DFT results

Compound; Symmetry; System; Theory; Remark; Result
anatase TiO2 with 1 Sc for Ti and 1 interstitial Li in 16 formula units; -; lowest arrangement found, stress-free, space group Pmm2; r²SCAN+rVV10; not checked against measurements; "fraction of O character at the top of the valence band 0.97; Ti weight at the conduction band minimum (CBM) 0.97"
amorphous multicomponent oxide with In, Ga and Zn cations in a mole ratio of 2:3:1; -; "O atom (bonded to 2 In, 1 Ga and 1 Zn; to 1 In, 1 Ga and 1 Zn without the defect; 2.62 Å from the defect) at interstitial H (charge -1; as H on metal; nearest metals In at 1.9 Å, In at 2.0 Å, Ga at 3.0 Å, Ga at 3.2 Å and In at 3.4 Å)"; HSE06 on r²SCAN geometries; "such values missed their lab check; a learned potential made the glass; the structure isn't a minimum in HSE06; usually not the lowest form at this charge"; ¹⁷O quadrupole coupling constant (C_Q) 3.09 MHz
orthorhombic GeAsSe; Pnna; Au interstitial; r²SCAN+rVV10; this charge state isn't settled; Bader charge of the Au atom in charge state -2 -0.01 e
cubic PtAl; P213; self-supporting film (orientation (100), thickness 0.73 nm), thickness: 6 atomic layers, both terminations: Al/Pt, cut 0.92 Å above the next Al/Pt layer, top-face adsorbate: H (ordered, 4.2 atoms/nm²), T: 300 K, current: in-plane <100> axis of higher conductance; PBEsol on rescaled r²SCAN geometries; not checked against measurements; "conductance per unit width in the ballistic limit (Fermi energy shifted by -0.2 eV) 5.15 G₀/nm; conductance per unit width in the ballistic limit (Fermi energy shifted by -0.1 eV) 4.29 G₀/nm; conductance per unit width in the ballistic limit (Fermi energy shifted by +0.1 eV) 3.63 G₀/nm; conductance per unit width in the ballistic limit (Fermi energy shifted by +0.2 eV) 3.41 G₀/nm"
oxidative addition reaction RhCl(CO) + H2S → RhH(SH)Cl(CO) in the gas phase; -; -; PW6B95-D3(BJ)//ωB97X-D3(BJ); the same calculation in ωB97M-V missed its lab check on activation energies; activation enthalpy ΔH‡ at 298 K for the singlet pathway from isolated reactants -70.0 kJ mol⁻¹
MgZn7Se8; F-43m; P on Mg's site, an ordered alloy, with the pure elements as reservoirs; hybrid DFT (HSE06); not checked against measurements; defect formation energy ΔHD,q (q = -1, EF = EV) 7.34 eV
α-cristobalite SiO2(101) slab terminated by 2.4 Me3SiO and 2.4 OH groups per nm² of surface; -; "C atom (in a molecule with no bond to the surface; bonded to 3 H and N; one of 6 alike) of intact adsorbed ZrCp(NMe2)3, surface concentration Γ = 0.61 nm⁻²"; PBEsol ΔSCF on r²SCAN+rVV10 geometries; "not checked against measurements; one of several forms of this termination"; C 1s core-level shift (CLS) referenced to C with 3 H and one N as bonded neighbors in an isolated ZrCp(NMe2)3 molecule -0.87 eV
the aqueous oxidation of the Ge-Si bond of GeH2(OH)-SiH3 (a cluster model of SiGe) by H2O2 with HCl; -; 3 further explicit waters, etchant at 1 mol/L, its parts already together, multistep oxidation; PBE0-D3(BJ)/SMD//B3LYP-D4; "this method missed its lab check; the change with temperature is unreliable; ωB97M-V's barriers for Ge and SiGe are far above those from measured etch rates"; common logarithm of the transition-state theory (TST) rate per bond per second with 1 molar pre-associated etchant at 80 °C -1.4
AlN (hexagonal, P63mc) with 6.25% Si occupancy on the Al site (3.0×10²¹ cm⁻³); -; ordered doping, neutral 3m-symmetry centers, lattice parameters constrained to undoped r2SCAN values, excluding spin-orbit coupling; HSE06 on r²SCAN geometries; "not checked against measurements; another form is close in energy, and other methods may prefer it; its carriers are neither clearly free nor bound; the conduction band edge is ill-defined"; "E(lowest split CBM level, doped) − E_CBM(undoped) -0.842 eV; spectral weight of the lowest CBM-derived level 39 %; shift with doping of the next-to-lowest level of the split conduction band minimum (CBM) 0.138 eV; Bloch spectral weight of the next-to-lowest level of the split CB edge 56 %"
wurtzite-structure GaN containing 8.33 at.% strontium and 8.33 at.% hafnium relative to total cations; -; zero pressure, one Ga40Sr4Hf4N48 SQS; hybrid DFT (HSE06); not checked against measurements; "lattice constant a 3.285 Å; unit-cell edge c 5.262 Å"
bare m-HfO2(-111) surface; -; N atom (bonded to 2 C and Si) of intact adsorbed SiH(NMe2)3, surface concentration Γ = 0.76 nm⁻²; r²SCAN ΔSCF on r²SCAN+rVV10 geometries; not checked against measurements; "N 1s binding energy shift with respect to N bound to 2 C and one Si in gaseous tris(dimethylamino)silane -0.36 eV; initial-state contribution to ΔEB(N 1s), referenced to the N site with one Si and 2 C neighbors in HSi[N(CH3)2]3(g) 0.75 eV; core-hole screening contribution to the nitrogen 1s shift relative to N bonded to 2 C and Si in gaseous SiH(NMe2)3 -1.11 eV"
Ba- and Mo-codoped o-ZrO2 (Pca2₁), Ba at 3.12% and Mo at 3.12% of the cation sublattice; -; no applied stress, random alloy modelled by one Zr30BaMoO64 SQS, single-domain, axis convention: 1 the longest axis, 3 parallel to P on the fluorite-referenced branch; DFT (PBEsol); not checked against measurements; "elastic modulus C11 292 GPa; elastic modulus C22 344 GPa; elastic modulus C33 326 GPa; elastic modulus C23 121 GPa; elastic modulus C13 87 GPa; elastic modulus C12 119 GPa"